First-principles data

When Sc₆RuP₂ [P6̄2m] is calculated with r²SCAN, the Ru magnetic moment is 0.05 Bohr magnetons. We ran r²SCAN shifted to the HSE06 gap + SOC on LiHgI₃ [Cmc2₁] and found that its n (E ∥ a, λ = 589 nm) is 2.34, its nb(589 nm) is 2.34 and its refractive index nc at 589 nm is 2.55. We ran r²SCAN on Y₂PdPt₄Al₃ [P4̄m2] and found that its ρλ product along the least favorable axis is 32.4 ×10⁻¹⁶ Ω m². When RbTa₂Se₄ [C2/m] is calculated with r²SCAN+rVV10, the absolute value of eQV_zz/h at the tantalum nucleus is 690 MHz and the highest-frequency Ta NQR line is 142 MHz. When Fe₇Ni₅ [Cmmm] is calculated with r²SCAN, the average net Bader charge per Fe atom is 0.21 e and the average net Bader charge per Ni atom is -0.30 e. We ran r²SCAN+U on K₃HgNi₂F₉ [P3̄m1] and found that its mn* parallel to the (001) plane is 0.72 m_e and its effective mass of electrons along the crystallographic c axis is 0.80 m_e. We ran r²SCAN on Sr₅Ga₂As [I4/mcm] and found that its gallium electric field gradient (Vzz) is -4.47 ×10²¹ V/m², its η of the EFG at Ga is 0.84, its absolute value of eQV_zz/h at the gallium nucleus is 18.5 MHz, its highest-frequency Ga NQR line is 10.3 MHz, its arsenic electric field gradient (Vzz) is 2.47 ×10²¹ V/m² and its η of the EFG at As is 0.00. We ran r²SCAN + SOC on Ca₄Al₂Si₂O₁₁ [C2] and found that its VB spin splitting is 4 meV and its conduction-band spin splitting is 0.00 meV. When NiPtAl₂ [P4/mmm] is calculated with r²SCAN, the formation energy from the elements is -0.83 eV atom⁻¹. We ran r²SCAN on BaLaAu₁₀ [Pmmm] and found that its atomic volume is 21.7 Å³ per atom. We ran r²SCAN on Y₃Mg₃Rh₂Ga [P6̄2m] and found that its C_abs/V of a small sphere in water (400–700 nm) is 16 μm²/μm³ and its C_abs/V of a small sphere in water (700–1350 nm) is 5.2 μm²/μm³. We ran r²SCAN+rVV10 on Rb₄Pa₃PuSe₈ [R3̄m] and found that its Pu spin moment magnitude (with SOC) is 4.89 Bohr magnetons and its total spin moment M_spin with spin–orbit coupling (SOC) is 1.80 μB per formula unit. We ran r²SCAN+rVV10 on Pt₂Te₂Se [R3̄m] and found that its DOS at the Fermi level (SOC included) is 0.27 per eV per atom. When Sr₃Au₄Al₄ [Immm] is calculated with r²SCAN, the formation energy from the elements is -0.68 eV atom⁻¹. We ran r²SCAN+U shifted to the HSE06 gap on MgCo₅(P₂O₇)₄ [P1̄] and found that its n(589 nm) nearly ⊥ ab is 1.82, its refractive index at 589 nm for light polarized at 7° to b is 1.99 and its principal refractive index at 589 nm (axis close to the bc-plane normal) is 2.18. When Rb₂AgCmBr₆ [Fm3̄m] is calculated with r²SCAN+rVV10, the energy above the ground-state hull is 60 meV atom⁻¹, the cohesion energy is 3.48 eV atom⁻¹, the calculated density is 4.74 g/cm^3, the net magnetisation is 0.00 μB per formula unit and the formation enthalpy with spin-orbit coupling is -1.684 eV atom⁻¹. We ran r²SCAN on HoIr₂Si₂ [P4/nmm] and found that its unscreened plasma frequency is 4.10 eV, its √⟨v_F²⟩ is 5.04 ×10⁵ m/s, its ρλ is 15.8 ×10⁻¹⁶ Ω m², its ωp,min is 2.26 eV, its ωp,max is 4.76 eV and its ρ × λ (best axis) is 12.0 ×10⁻¹⁶ Ω m². When C12H14I2N2 [P21/c] is calculated with HSE, the calculated band gap is 1.94 eV. When Mn₂Ni₃Zn [P4/mmm] is calculated with r²SCAN, the rigidity modulus is 77.4 GPa, the E-modulus is 200 GPa, the Poisson's ratio is 0.29, the calculated density is 8.02 g/cm^3, the modulus of hydrostatic compression is 158 GPa and the universal anisotropic index is 2.0. When YNi2IrB [P4/mmm] is calculated with r²SCAN, the average net Bader charge per Y atom is 1.75 e, the average net Bader charge per Ni atom is -0.17 e, the average net Bader charge per Ir atom is -1.09 e and the average net Bader charge per B atom is -0.31 e. We ran r²SCAN on BaSr2CaAu [P4/mmm] and found that its minimum calcium–gold bond distance d_min is 2.96 angstrom, its minimum strontium–gold bond distance d_min is 3.12 angstrom and its minimum barium–strontium bond distance d_min is 4.30 angstrom. When Y₂Cu₂Zn₁₅ [R3̄m] is calculated with r²SCAN, the interband part of Im ε(ω) at a photon energy of 3 eV is 19 and the interband part of Im ε(ω) at a photon energy of 5 eV is 6.4. When CaYB₁₂ [P4/mmm] is calculated with r²SCAN, the stiffness coefficient c11 is 473 GPa, the stiffness coefficient c12 is 16.4 GPa, the stiffness coefficient c13 is 15.6 GPa, the stiffness coefficient c33 is 471 GPa, the stiffness coefficient c44 is 47.2 GPa and the stiffness coefficient c66 is 45.8 GPa. We ran r²SCAN+U on Li₂CeUF₈ [I4̄] and found that its formation energy from the elements is -3.86 eV atom⁻¹.